First-principles data

| crystal | case | functional | remark | ground-state intrinsic atomic orbital (IAO) charge on the zirconium atom [e] |
|---|---|---|---|---|
| orthorhombic Hf0.5Zr0.5O2(100) on amorphous SiO2 | Zr atom (bonded to 6 O at 2.05 to 2.26 Å and 1 Si at 2.83 Å; 4.0 Å from the defect's centre; 1.4 Å into the orthorhombic Hf0.5Zr0.5O2 from the interface) at an O vacancy with added H (charge -1; 0.3 Å into the amorphous SiO2 from the interface) in a stack | hybrid DFT (HSE06) | one small model of the interface; the alloy is an ordered stand-in; atoms move off their sites | 1.52 |